crystal; space group; theory; remark; highest zone-center phonon [cm-1]
SbAsN6; R3; BLYP+D3(BJ)+SOC; without LO-TO splitting; 826